Simulation summary

crystal; space group; method; formation enthalpy [eV atom⁻¹]
LuInAl2O6; P-3m1; SevenNet-l3i5 (machine-learned potential); -2.8